Calculated properties

Calculations on InGa2B2As5 in I-4m2 with PBE+D3(BJ) (remark: doubtful: the gap is so narrow that the bands may be inverted) yield a directionally averaged hole effective mass (harmonic mean) of 0.077 m0.
With SCAN, we obtain for Ti$_4$PdPt$_3$Sn$_4$ in P$\bar{4}$3m, #215 ([110]–[001] shear strain: +4.5%) a directionally averaged hole effective mass (harmonic mean) of 0.735 m0.
With PBE, we obtain for ScNbO4 in P-4m2 a directionally averaged hole effective mass (harmonic mean) of 1.432 m0.
Calculations on STO (SrTiO$_3$) in Imma, #74 (lattice fixed to that of SrSnO$_3$) with PBEsol (remark: doubtful) yield a directionally averaged hole effective mass (harmonic mean) of 1.235 m0.
With PBE, we obtain for SrGeS$_3$ in R3m, #160 (remark: doubtful: the gap is so narrow that the bands may be inverted) a directionally averaged hole effective mass (harmonic mean) of 0.866 m0.
Calculations on SrMgFeH$_6$ in F$\bar{4}$3m, #216 with PBE (remark: doubtful) yield a directionally averaged hole effective mass (harmonic mean) of 7.669 m0.
With PBEsol, we obtain for sarcopside-type Ni$_3$P$_2$O$_8$ in P2$_1$/c, #14 (+3% uniaxial deformation along [010], cell otherwise fixed) (remark: doubtful) a directionally averaged hole effective mass (harmonic mean) of 1.879 m0.
With PBE, we obtain for Sn$_2$GeSiO$_8$ in C2, #5 (remark: doubtful) a directionally averaged hole effective mass (harmonic mean) of 3.944 m0.
With PBE+D3(BJ), we obtain for Zr$_3$Se$_2$S$_4$ in P$\bar{1}$, #2 (+1% biaxial strain in (001), no Poisson relaxation) a directionally averaged hole effective mass (harmonic mean) of 0.543 m0, a strain energy of 1.701 meV/atom and an avg. in-plane stress (+ = tension) of 1.469 GPa.
Calculations on ordered Cd$_{0.25}$Zn$_{0.75}$O in Cm, #8 ((100) plane strained biaxially by +1%) with PBE+D3 yield a directionally averaged hole effective mass (harmonic mean) of 0.269 m0.
Calculations on Ba2Zr7O16 in R-3 with PBE yield a directionally averaged hole effective mass (harmonic mean) of 2.555 m0.
Calculations on Ga$_5$AlAs$_6$ in Cm, #8 with r2SCAN yield a directionally averaged hole effective mass (harmonic mean) of 0.169 m0.